First-principles data

1. Cu4TiTe4 (I-42m): r2SCAN meta-GGA net moment 0.00 μB per atom